Within DD-PBE0 on HSE06 geometries, Ge on In's site next to N on O's site in bixbyite In2O3 (space group Ia-3) (charge +3, spin 1/2, on the In site with 6 O at a mean 2.19 Å, about C1 symmetry, nucleus: In with 6 O at 2.11 to 2.30 Å, 3.21 Å from the atom with the most spin) is found to have an indium-115 quadrupole coupling constant eQV_zz/h of 176 MHz and a Voronoi atomic spin population ρ of 0.009 electrons.